Simulation summary

Formula, Space group, Case, Functional, Remark, Result
clean Ag(111) single-crystal surface, -, "ordered monolayer of the thiol C6H6S (R-SH → RS* + ½ H2, R = phenyl), 3.47 molecules per nm², 1 per cell", rev-vdW-DF2, this kind of calculation missed its lab check; without the metal adatoms that real thiolates bind; such changes were mostly too negative, work function shift relative to the uncoated surface -0.38 eV
gas-phase reaction Ru(EtCp)(dmpd) + H2 → Ru(EtCp)H + Hdmpd, -, "dmpd: 2,4-dimethylpentadienyl", transition-state theory on r2SCAN-D4//PBE0-D3(BJ), not checked against measurements; the saddle lies below the separated products; oxidative addition wasn't searched, decadic logarithm of the rate per molecule (s⁻¹) at T = 200 °C with 100 Pa of the co-reactant -18.3; decadic logarithm of the rate per molecule (s⁻¹) at T = 300 °C with 100 Pa of the co-reactant -13.0; decadic logarithm of the rate per molecule (s⁻¹) at T = 400 °C with 100 Pa of the co-reactant -9.3
a-GaZnO (Ga:Zn = 2:1), -, "O atom (bonded to 3 Ga; 2.75 Å from the defect) at interstitial H (charge -1; as a hydroxyl; nearest metals Ga at 2.4 Å, Zn at 2.4 Å, Ga at 2.7 Å, Ga at 2.9 Å and Ga at 2.9 Å)", r2SCAN meta-GGA, "such values missed their lab check; a learned potential made the glass; metals trap two of the electrons, and in HSE06 such forms are almost never as stable as charge +1; includes a lasting rearrangement of the glass", ¹⁷O quadrupolar coupling constant C_Q 4.82 MHz; quadrupolar asymmetry 0.31
amorphous Si₃N₄ surface with 4.3 NH₂ nm⁻² and 4.3 NH nm⁻², -, "reaction [C5HF6O2]* + Mo(CO)6 → [C5HF6O2]Mo(CO)5* + CO at a full inhibitor layer of hexafluoroacetylacetone (enol) (bound by Hhfac + NH2* → C5HO2F6* + NH3; 1.7 per nm²), less one molecule per cell,, 1.16 nm² cell", optB88-vdW//r2SCAN+rVV10, not checked against measurements; its edge-sharing tetrahedra may be unusually reactive; one patch of a glass that a learned potential made; the slab has a lower form, apparent activation energy relative to the separated reactants 0.60 eV; reaction barrier from the adsorbed state 1.49 eV; ΔE_rxn (separated reactants → adsorbed products) 0.11 eV; reaction energy between isolated reactants and isolated products 0.39 eV
a-InGaZnO (In:Ga:Zn = 1:3:6), -, "H atom (neighbours Zn at 1.76 Å (which has 4 O), Zn at 1.81 Å (3 O), Zn at 2.11 Å (4 O); nearest O at 2.32 and 2.52 Å) with the most spin in its sphere at interstitial H (charge 0; as H on metal; nearest metals Zn at 1.8 Å, Zn at 1.8 Å, Zn at 2.1 Å, Zn at 2.4 Å and Ga at 3.0 Å)", r2SCAN meta-GGA, a learned potential made the glass; the structure isn't a minimum in HSE06; this form is never the stable one in HSE06, integrated s spin density within the atom's PAW sphere 0.145 electrons
amorphous In-Ga oxide (In:Ga = 1:1), -, "In atom (neighbours O at 2.04, 2.12, 2.16, 2.21 and 2.23 Å; nearest metal Ga at 2.97 Å; 4.86 Å from the defect) at an O vacancy (charge +1; the missing O was bonded to 2 In and 1 Ga; nearest metals Ga at 1.7 Å, In at 1.9 Å, In at 2.7 Å, Ga at 3.1 Å and Ga at 3.2 Å)", r2SCAN meta-GGA, not checked against measurements; a learned potential made the glass; this method's Ga and In couplings were 30 to 70% too small in two measured radicals; the isotropic part lacks core polarization; this form is never the stable one in HSE06, ¹¹⁵In Fermi contact hyperfine coupling 71.7 MHz; smallest-magnitude principal value of the ¹¹⁵In hyperfine tensor 68.7 MHz; principal value of A(¹¹⁵In) with the second-largest magnitude 69.0 MHz; ¹¹⁵In HFCC (largest-magnitude principal component) 77.2 MHz
loss of H⁻ from CHI₂ on gas-phase electron attachment to leave neutral CI₂, -, -, CCSD(T)//ωB97X-D3(BJ), not checked against measurements, thermochemical threshold at 0 K 3.08 eV
H_i in low-density a-InGaZnO₄ (ρ = 5.24 g/cm³), -, 168-atom sample no. 6, r2SCAN meta-GGA, a learned potential made the glass; not checked against measurements; the RPA puts such levels lower in energy; corrected for the glass's own relaxation, "(+1/-1) transition level below the conduction band minimum (most stable site for each charge state, hydride only for charge -1) -0.72 eV; thermodynamic (+1/-1) level measured downwards from the conduction band minimum, with the site optimized separately for each charge state -0.53 eV"
a-InGaZnO (In:Ga:Zn = 5:1:3), -, "O atom (bonded to 4 In at 2.15 to 2.28 Å), defect-free, quenched sample 3", r2SCAN meta-GGA, such values missed their lab check; a learned potential made the glass, ¹⁷O quadrupolar coupling constant C_Q 0.86 MHz; quadrupolar asymmetry 0.77
diamond (C), -, "platinum on a lattice site, charge +1, 1 unpaired electron", HSE06 (partly with r2SCAN force constants) + T-matrix, "not checked against measurements; leaves out scattering by the defect's spin or reorientation; rough, as its electronic state depends on the k-points; the force constants are rough", resonance frequency for phonon scattering 3.7 THz
gaseous In(MeCp), -, name: (methylcyclopentadienyl)indium, PBE0-D3(BJ)//ωB97X-D3(BJ), not checked against measurements; more diffuse functions might bind the anion more; the ion is at best metastable, adiabatic electron affinity E_ea -0.10 eV; vertical detachment energy of the anion 0.17 eV
ZrO₂ with the monoclinic P21/c structure and dual cation substitution by Al (12.5%) and Nb (12.5%), -, "stress-free, one quasi-random Zr24Al4Nb4O64 cell", r2SCAN+rVV10, not checked against measurements, average high-frequency dielectric constant ε_∞ 4.90
"Pca2₁ HfO₂ with 3.12% Sr on cation sites, compensated by vacancies on 1.56% of O sites", -, "(111) film at 0% biaxial strain, one quasi-random Hf31SrO63 cell", DFT-LDA, not checked against measurements, "⟨ε^S⟩, static relative permittivity 21.2; ε_zz^S (static, z along the film normal) 21.5; average high-frequency dielectric constant ε_∞ 5.10; static relative permittivity ε_r along the long axis a at constant strain 19.1; static dielectric constant along b at fixed strain 22.8; static dielectric constant along the polar c axis at fixed strain 21.6"
a-Al₂O₃ on a-InGaZn₄O₇, -, "O atom (bonded to 1 Si at 1.65 Å, 1 Ga at 1.90 Å and 1 Zn at 2.17 Å; bonded to the added Si; 3.9 Å into the amorphous InGaZn4O7 from the interface) at Si on Zn's site with added H (charge +1; 2.6 Å into the amorphous InGaZn4O7 from the interface) in a stack", r2SCAN ΔSCF on HSE06 geometries, atoms' shifts narrowly missed their lab check; one small model of the interface; includes a wider rearrangement of the stack, O 1s chemical shift from the average binding energy in the bulk-like region of the amorphous InGaZn₄O₇ in the absence of the defect 1.98 eV
non-crystalline HfO₂ carrying 6.7 OH per nm² of surface, -, "surface Hf atom (bonded to 6 O, and to 2 O of the adsorbate; 3.1 Å below the adsorbate-free surface's top heavy atom) beside reacted tBuCOOH (split into C5H9O2 (on Hf) and H (on O)), coverage 0.84 per nm²", PBEsol ΔSCF on r2SCAN+rVV10 geometries, "its lab check passed, but had no case like this; one small patch, and a learned potential made the glass; other products may be lower; less sure for a transition metal in a compound", Hf 4f7/2 core-level shift with respect to the substrate line 0.37 eV
uncovered (110) face of molybdenum, -, "band of the rock of CH3 bonded to C (mixed with the C-C stretch of CH3 bonded to C; the lower in wavenumber of 2 such; one mode per cell) at the reacting site after the step EtSH → SEt* + H* (EtSH dissociates at a bond to H), 1.1 nm² cell", r2SCAN+rVV10, not checked against measurements; the product may have lower forms, IR intensity per cell from the dynamic dipole normal to the surface 2.5 km/mol
parallel bilayer MoS₂ on the sliding pathway with initial state AbA BcB and final state AbA CaC, -, "at -2% biaxial strain, sites lettered from the bottom, anions in capitals", rev-vdW-DF2, the same calculation in r2SCAN+rVV10 missed its lab check; sensitive to the choice of valence shells, shear domain wall thickness in the FK model 4.16 nm
pristine (100) surface of TiN, -, "reaction BuCCH → C6H9* + H* (by C-H scission, with the H going to the surface's N; BuCCH = 1-hexyne), 1.16 nm² cell", r2SCAN+rVV10, -, "q_B(reacting Ti, TS) from Bader charge analysis 1.88 e; q_B(reacting N, TS) from Bader charge analysis -1.76 e; q_B(reacting C, TS) from Bader charge analysis -0.11 e; q_B(reacting H, TS) from Bader charge analysis 0.40 e"
PtSi, "Pnma, orthorhombic", "O atoms dispersed at random in the lattice interstices, 3.0 per 100 lattice sites", DFT (PBEsol), the perfect host distorts too; many defects may have changed form on relaxing, volumetric mass density 12.2 g/cc; (V − V_perfect)/V_perfect at equal number of lattice sites (uncertainty ≥ 0.5 pp) 2.3 %
monoclinic ZrO₂, "P2₁/c, monoclinic", "substitutional cobalt on the zirconium site, in its lowest form at each charge", DD-r2SCAN, the supercell may bias an open shell's anisotropy; not checked against measurements, "lowest principal elastic dipole moment at charge -1 and E_F = E_v (positive sign: defect expands the lattice) -8.5 eV; elastic dipole P_mid (intermediate eigenvalue, positive for outward expansion of the crystal), charge -1, E_F = VBM -2.4 eV; largest principal value of the elastic dipole tensor in charge state -1 with the Fermi level at the VBM (positive for lattice expansion) -0.5 eV"
hydrogen-terminated Si(001)-2×1 surface, -, "reaction PH3(g) + H* → PH2* + H2(g) (exchange with a surface group; the two bonds swap partners) at a surface Si atom, 2.36 nm² cell", r2SCAN+rVV10, -, "change in activation energy on including ZPE, with the adsorbed state as the initial state -0.10 eV; zero-point energy correction to the transition-state energy relative to the separated reactants -0.05 eV; zero-point energy correction to the adsorption energy before reaction 0.05 eV; ZPE contribution to the overall reaction energy, with reactants and products both at infinite separation -0.10 eV"
[ReO₃(HO₂)(H₂O₂)(H₂O)] dissolved in water, -, "octahedral, singlet, ligand bound by 1 O and 1 OH, protonated at O ×2 and coordinated O; ligand, in any protonation state: peroxide", B3LYP-D4/C-PCM with 12 explicit outer waters, -, ⟨r(Re–O_lig)⟩ 2.026 Å; mean bond length from Re to the ligand's OH 2.419 Å; mean Re–oxo bond distance 1.722 Å; mean Re–O(H2O) bond length 2.170 Å; number of H-bonds donated to outer-shell waters 4; number of solute–outer water hydrogen bonds with the solute as acceptor 4
gaseous carbonyl fluoride (COF2), -, "F atom (bonded to C; one of 2 alike), isolated molecule", r2SCAN on r2SCAN+rVV10 geometries, -, "ground-state Bader charge of F -0.64 e; Q_Bader of F (final state, incl. core-hole charge) 0.09 e"
Zn at the symmetric tilt GB in hcp Ru with boundary plane (101̄2) and tilt axis [12̄10], -, "substituting for Ru, 5.84 solute atoms per nm²", PBEsol + Landauer transport, the same calculation in r2SCAN missed its lab check on pure metals' clean boundaries; may not be converged, increase in resistance-area product over the clean boundary 0.173 fΩ m²; resistance-area product 0.717 fΩ m²; average electron reflection coefficient 55.4 %; Landauer conductance per unit area 0.7727 ×10¹⁵ S/m²